First-principles data

Calculations on VOCl in Pmmn with PBE+D3(BJ) yield a formation enthalpy of -1.8 eV atom⁻¹. When VOCl (Pmmn) is measured, the formation enthalpy is -607 kJ/mol (298 K).